Computed values

We ran r²SCAN+rVV10 on the (001) surface of Ba2MnS3 (Pnma) (ending in Mn over S, from the bulk band edges) and found that its E<sub>vac</sub> − E<sub>VBM</sub> is 5.01 eV.
When a (101)-oriented Ba<sub>2</sub>CaSi<sub>4</sub>B<sub>2</sub>O<sub>14</sub> surface (I-42m, tetragonal) (SiO termination above O, from the bulk band edges) is calculated with DFT (r2SCAN), the conduction band minimum below the vacuum level is 0.68 eV.
We ran r²SCAN+rVV10 on a (100)-oriented ZrSnBi surface (P4/nmm, tetragonal) (a half-occupied layer of ZrSnBi termination above ZrSnBi) and found that its electron work function is 4.34 eV.
We ran r²SCAN with HSE06 band edges on C substituting for O in Rh<sub>2</sub>O<sub>3</sub>(II) (on the 4c site with fractional coordinates (0, 0.55, 0.25)) (remark: further charges may be stable) and found that its zero-phonon energy for hole capture at a centre of charge -1 is 1.47 eV, its d<sub>FC</sub> (hole capture, initial charge state -1) is 0.25 eV, its average phonon energy ⟨ħω⟩ for hole trapping at a defect of charge -1 is 46 meV, its lower limit of the Huang-Rhys parameter for hole capture at q = -1 is 5.4, its ΔE<sub>b</sub> (classical, nonradiative hole capture, q = -1) is 1.50 eV and its vertical emission energy for radiative hole capture by the -1 state is 1.22 eV.
When As substituting for Mo in 2H-MoS<sub>2</sub> (P6<sub>3</sub>/mmc, hexagonal) is calculated with hybrid DFT (HSE06), the (0/−) defect level above the top of the valence band is 0.35 eV and the (0/−) defect level below the bottom of the conduction band is 1.11 eV.
We ran r²SCAN with HSE06 band edges on Fe substituting for Mg in beta-NaFeO2-type MgSiN<sub>2</sub> and found that its (+/0) defect level above the top of the valence band is 2.08 eV, its (+/0) defect level below the bottom of the conduction band is 3.46 eV, its (0/−) defect level above the top of the valence band is 4.32 eV and its (0/−) defect level below the bottom of the conduction band is 1.22 eV.
When F on O's site next to Mg on Zr's site in monoclinic ZrO2 (P21/c) is calculated with hybrid DFT (HSE06), the binding energy of the complex (positive if bound) for Fermi energy at mid-gap is 0.90 eV, the binding energy of the complex (positive if bound) for Fermi energy at the conduction band edge is 0.76 eV and the binding energy of the complex (positive if bound) for neutral defects is 4.01 eV.
We ran r²SCAN+rVV10 with HSE06 band edges on a Te monovacancy in Mg<sub>2</sub>ZnTe<sub>3</sub> (Cc, monoclinic) (4a (0.38, 0.08, 0.14)) and found that its (2+/0) defect level above the top of the valence band is 1.36 eV, its (2+/0) defect level below the bottom of the conduction band is 1.57 eV, its (0/2−) defect level above the top of the valence band is 2.24 eV and its (0/2−) defect level below the bottom of the conduction band is 0.69 eV.
When a (10-12)-oriented SrMg<sub>5</sub>P<sub>4</sub> surface (P-3m1, trigonal) (Mg termination above Mg and P) is calculated with DFT (r2SCAN), the surface relaxation Δz of the outer Mg atoms (relative to the slab center, outward positive) is -0.27 Å.
When Sc substituting for Mg in MgAl<sub>2</sub>SiN<sub>4</sub> (I-42m, tetragonal) is calculated with r²SCAN with HSE06 band edges (remark: further charges may be stable), the (+/0) defect level above the top of the valence band is 4.05 eV and the (+/0) defect level below the bottom of the conduction band is 0.43 eV.
We ran r²SCAN with HSE06 band edges on a P-on-Al antisite in Al<sub>2</sub>AsP (P-4m2, tetragonal) (Δμ at the growth limit of lowest defect ΔH<sub>f</sub>) and found that its formation energy (E<sub>F</sub> = E<sub>g</sub>/2) is 1.85 eV.
When a random alloy of MgTe0.489Se0.511 (F-43m) is calculated with hybrid DFT (HSE06), the calculated energy gap including spin-orbit interaction is 2.90 eV and the calculated band gap bowing parameter is 1.66 eV.
When F on O's site next to Ga on In's site in bixbyite In2O3 (Ia-3) is calculated with DFT (r2SCAN), the lowest obtained energy ΔE<sub>min</sub> at 4.78 Å defect spacing and charge +1, measured from the closest-pair configuration is 0.31 eV and the lowest obtained energy ΔE<sub>min</sub> at 4.98 Å defect spacing and charge +1, measured from the closest-pair configuration is 0.24 eV.
We ran r²SCAN+rVV10 with HSE06 band edges on Te on Bi's site in Sr4BiI5 (C2/m) (in the growth that favours it most) and found that its formation energy in the +1 charge state with the Fermi level at the valence band maximum is -1.44 eV and its formation energy in the 0 charge state with the Fermi level at the valence band maximum is 0.44 eV.
We ran r²SCAN+rVV10 on a (100)-oriented Ba<sub>2</sub>Ge<sub>2</sub>Te<sub>5</sub> surface (Pna2<sub>1</sub>, orthorhombic) (2 Te termination above Ba) and found that its half the trace of the surface stress tensor (tensile positive) is 0.0 N/m.
When Er substituting for Sr in Sr(NO<sub>3</sub>)<sub>2</sub> (Pa-3, cubic) is calculated with r²SCAN with HSE06 band edges (remark: further charges may be stable; 4f levels left out), the (+/0) defect level above the top of the valence band is 4.13 eV, the (+/0) defect level below the bottom of the conduction band is 1.75 eV, the (0/−) defect level above the top of the valence band is 4.99 eV and the (0/−) defect level below the bottom of the conduction band is 0.89 eV.